{"formula": "zincblende zinc selenide", "sg": "F-43m", "case": "arsenic dopant on a zinc site", "xc": "r²SCAN with HSE06 band edges", "remark": "a charge may not be stable", "most positive thermodynamically stable charge state [e]": 2}